According to r2SCAN+rVV10, Er1 H1 Pb1 [P4/nmm] (remark: 4f moments left out) has a net magnetization of 0.00 μ_B/atom. At the r2SCAN level, Y3Zr2N4 [P-3m1] shows a net magnetization of 0.00 μ_B/atom. At the r2SCAN level, Ba1 Cu3 Ni2 [P6/mmm] shows a net magnetization of 0.00 μ_B/atom. According to r2SCAN, Ag1 Cd1 Na1 Se2 [P3m1] has a net magnetization of 0.00 μ_B/atom. According to r2SCAN, gamma-lithium iodate has a net magnetization of 0.00 μ_B/atom. According to r2SCAN, Ba2 Ni1 Zn1 [R3m] has a net magnetization of 0.00 μ_B/atom. At the r2SCAN level, Ga1 Ir2 Pr2 [C2/c] (remark: 4f moments left out) shows a net magnetization of 0.00 μ_B/atom. According to HSE06+D3, zinc-blende cadmium(II) selenide [F-43m] has a net magnetization of 0.00 μ_B/atom. According to r2SCANh, Cu2 K1 Se4 Ta1 [Ama2] has a net magnetization of 0.00 μ_B/atom. According to r2SCAN+rVV10, chalcopyrite AuInTe₂ has a net magnetization of 0.00 μ_B/atom. At the r2SCAN level, GaNb2VO8 [P21212] shows a net magnetization of 0.00 μ_B/atom. At the r2SCAN level, SrB2S4 [P21/c] shows a net magnetization of 0.00 μ_B/atom. According to r2SCAN, Ba1 Mg3 O12 Si4 [C2] has a net magnetization of 0.00 μ_B/atom. According to r2SCAN+rVV10, Cd3Te2S [P3m1] has a net magnetization of 0.00 μ_B/atom. According to r2SCAN+U, Ca1 O5 V3 [P2₁/m] has a net magnetization of 0.00 μ_B/atom. At the PBEsol level, C1 Nb3 Ni3 [Fd-3m] shows a net magnetization of 0.00 μ_B/atom. According to r2SCAN, Be1 Bi2 Ti4 [I4/mcm] (remark: the magnetic order is undecided) has a net magnetization of 0.54 μ_B/atom. At the r2SCAN level, La3Mg4Rh4 [Immm] shows a net magnetization of 0.00 μ_B/atom. At the r2SCAN+rVV10 level, TiSn2O4 [P42/mbc] shows a net magnetization of 0.00 μ_B/atom. According to r2SCAN, ordered MgSn₀.₅Ge₀.₅P₂ [I-4] has a net magnetization of 0.00 μ_B/atom. At the r2SCAN level, Y2AsS [R-3m] shows a net magnetization of 0.00 μ_B/atom. According to r2SCAN+U+rVV10, O6 Sc3 V1 [Ia-3] has a net magnetization of 0.00 μ_B/atom. According to r2SCAN, Cr3 Ga1 S6 [I4₁/amd] has a net magnetization of 0.00 μ_B/atom. According to r2SCAN+rVV10, Rb2 Sn1 Te5 [I4/mcm] has a net magnetization of 0.00 μ_B/atom. According to r2SCAN, silicon(IV) selenide (SiSe₂) [Ibam] has a net magnetization of 0.00 μ_B/atom. According to r2SCAN, ZnGaAlO4 [Imma] has a net magnetization of 0.00 μ_B/atom. At the r2SCAN level, Ag1 Al1 S4 Sn1 [I-4] shows a net magnetization of 0.00 μ_B/atom. At the r2SCAN level, alpha-trizinc divanadate shows a net magnetization of 0.00 μ_B/atom. At the r2SCAN level, Al1 Ho1 [Cmcm] (remark: 4f moments left out; the magnetic order is undecided) shows a net magnetization of 0.00 μ_B/atom. Experimentally, Al1 Ho1 (Pbcm) has a saturation moment per atom of 3.55 μB. According to r2SCAN, zircon-type praseodymium chromate(V) (remark: 4f moments left out) has a net magnetization of 0.00 μ_B/atom. According to PBEsol, Ge2 Ru1 Y3 [Pnma] has a net magnetization of 0.00 μ_B/atom. At the r2SCAN+rVV10 level, Hg1 In2 Te1 [R-3m] shows a net magnetization of 0.00 μ_B/atom.